{"compound": "CrTaNb₄N₆", "space_group": "P3m1", "method": "PBE", "mean atomic volume [Å³ per atom]": 11}